First-principles data

RPBE gives L10 PdPt a density of states N(E) averaged over approximately EF ± 0.2 eV of 1.975 states/eV per atom and a mean magnitude of the group velocity on the Fermi surface of 3.076 10⁵ m/s.